Calculated properties

formula, symmetry, case, theory, remark, result
La3As2P, P-3m1, -, MACE-MPA-0 (machine-learned potential), -, bulk modulus 64 GPa
AlGa3PAsSb2, Pm, -, GGA-PBEsol, -, shear modulus (Hill average) 35.47 GPa; Young's modulus (Hill average) 89.38 GPa; highest zone-centre vibration of the computed cell 378.7 cm⁻¹; energy of mixing from Ga4PAsSb2 and Al4PAsSb2 in the Amm2 structure 2.534 meV/atom; Poisson's ratio (Hill average) 0.260; Vickers hardness (empirical estimate) 5.357 GPa
ScInAl2N4, R-3m, pressurized to 2.5 GPa, DD-RSH-CAM, -, theoretical band gap 3.08 eV
MgSi2O5, Cmcm, -, DD-RSH-CAM+SOC, -, theoretical band gap 8.62 eV
ZrNi5As, P4/mmm, -, GGA-PBEsol, -, phonon-limited resistivity at 300 K 35.9 μΩ cm
MnCu4In, F-43m, "+3% uniaxial strain along [110], other dimensions held", LDA, -, magnetic moment 0.66 μB per atom
MgCuGa, I4mm, at the lattice parameters of MgPdGa, HSEsol, -, theoretical band gap 0.00 eV
AuC2N3, Cmcm, -1.2% isotropic strain within the (001) plane, GW (G0W0@PBE), -, theoretical smallest direct gap 3.966 eV
SrGeCl6, Fm-3m, -, BEEF-vdW, doubtful, hole mass (harmonic mean over directions) 2.499 m_e
Mo2Ni4Al3Ga3, I4/mmm, -, GGA-PBEsol, -, volume 12.8 Å³ per atom
SrZn2Y, Fm-3m, -, PET-OMat-S (machine-learned potential), -, bulk modulus 42 GPa
Mg2ScWO6, C2/m, -, GGA-PBEsol, -, transverse speed of sound in a polycrystal 3.932 km/s; elastic Debye temperature 588.1 K
InGa, P-6m2, -, r2SCAN+SOC, -, density of states within about 0.2 eV of the Fermi level 0.429 states/eV per atom; mean Fermi velocity 14.42 10⁵ m/s
Sc2ZnO4, R3m, -, r²SCAN, -, electron effective mass 0.80 electron masses
BaSrAlNbO6, F-43m, -, r²SCAN, -, volume 12.3 Å³ per atom
LaRu2Si2N, I4/mmm, -, r²SCAN, -, volume 16.0 Å³ per atom